First-principles data

Ti at the (21-31) twin boundary in hcp Ru (one solute atom per 0.93 nm²) was studied in PBEsol (remark: the same calculation in r2SCAN missed its lab check), where its segregation energy at the preferred site with respect to the substitutional position in bulk Ru (negative = exothermic) equals -0.53 eV. Within r2SCAN, a Zn atom (bonded to 4 O; 2.28 Å from the defect) at interstitial H (charge -1; as H on metal; nearest metals Zn at 1.7 Å, Zn at 1.9 Å, Zn at 2.3 Å, Zn at 2.6 Å and Zn at 3.1 Å) in a-InZnO (In:Zn = 1:5) (remark: not checked against measurements; a learned potential made the glass; usually not the lowest form at this charge; without the cell's charged background, about 0.2 eV higher per unit of positive charge; with the core hole its sign may differ) is found to have a ΔE_B(Zn 1s, initial state) with respect to the pristine-film Zn average of -0.21 eV and an initial-state ΔBE(Zn 1s) vs. the same atom without the defect of -0.01 eV. A Ga atom (neighbours O at 1.89, 1.90, 1.95, 2.02 and 2.03 Å; nearest metal Zn at 2.86 Å; 3.19 Å from the defect) at interstitial H (charge +1; as a hydroxyl; nearest metals Ga at 2.6 Å, In at 2.6 Å, Zn at 2.6 Å, Zn at 2.9 Å and Ga at 3.2 Å) in amorphous InGaZnO4 (a-InGaZnO4) was studied in LAK on r2SCAN geometries (remark: such values missed their lab check; a learned potential made the glass; includes a lasting rearrangement of the glass), where its C_Q (e²qQ/h) of ⁷¹Ga equals -14.9 MHz and its asymmetry parameter η of the electric field gradient tensor equals 0.43. Within HSE06-D3(BJ)//r2SCAN+rVV10, the reaction C2H2N3* + H* → triazole at a full inhibitor layer of 1,2,4-triazole (bound by triazole + OH* → C2H2N3* + H2O; 2.7 per nm²) on amorphous Al2O3 with 7.2 OH per 100 Å² of surface (cell footprint 1.11 nm²) (remark: r2SCAN+rVV10 missed its lab check on layers' densities and losses; one patch of a glass that a learned potential made; the slab has a lower form) is found to have an activation energy of 2.57 eV, a ΔE_rxn to the adsorbed products of 1.09 eV, an energy of reaction to the separated products of 2.99 eV and a desorption energy E_des of the gas-phase product of 1.90 eV. The reaction PH2(tBu) → PH2* + tBu* (opening one of the surface's Si-O bonds; PH2(tBu) = (tert-butyl)phosphine) on dried non-crystalline SiO2 featuring exposed, strained Si sites and free OH groups at an areal density of 1.4 nm⁻² (cell footprint 1.45 nm²) was studied in HSE06-D3(BJ)//r2SCAN+rVV10 (remark: r2SCAN+rVV10 missed its lab check on barriers; one patch of a glass that a learned potential made; the slab has a lower form), where its energy barrier with respect to the adsorbed state equals 1.90 eV and its E_TS relative to the separated reactants equals 0.52 eV. the aqueous cleavage of the Si-O bond of SiH2(SiH3)-OH (a cluster model of silicon) by F⁻ (explicit solvation by 3 further H2O, 1 mol dm⁻³ etchant, by an associative mechanism) was studied in DLPNO-CCSD(T)/CBS//B3LYP-D4 plus ωB97M-V/SMD solvation (remark: this method missed its lab check), where its ΔG(separated reactants → reactant complex) at 25 °C equals 22.1 kJ mol⁻¹, its ΔG(INT) vs. separated reactants (adduct, 25 °C) equals 37.3 kJ mol⁻¹ and its free energy of the product complex with respect to the isolated reactants at 25 °C equals 38.8 kJ mol⁻¹. Within ωB97M-V/SMD//B3LYP-D4, the fourth intermediate in the aqueous cleavage of the Si-N bond of Si(NH2)3-NHSi(CH3)3 (a cluster model of SiCN) by H3PO4 (3 further explicit waters, etchant at 1 mol/L, associative path; at this point: adduct) is found to have a Wiberg bond index of the Si–N bond to the leaving group of 0.73, an IAO charge on the central Si atom of 1.74 e, a leaving-nitrogen IAO charge of -1.17 e and a Wiberg bond index of the newly formed Si–O bond of 0.73. Within a mean-field microkinetic model on rev-vdW-DF2 (worse than guessing on published processes), plasma-free ALD of Rh on Rh(111) with (ethylcyclopentadienyl)(1,3-cyclohexadiene)Rh(I) dosed first and O2 second (doses: 10 Pa for 2 s then 100 Pa for 10 s, with 5 s purges, chd: 1,3-cyclohexadiene) (remark: this model missed its lab check; the model has no sink for the precursor's carbon, so any that stays limits growth; self-limited growth) is found to have a net Rh gain per ALD cycle at a substrate temperature of 200 °C of 2.7 atoms/nm², a net Rh gain per ALD cycle at a substrate temperature of 300 °C of 2.4 atoms/nm² and a net Rh gain per ALD cycle at a substrate temperature of 400 °C of 2.1 atoms/nm².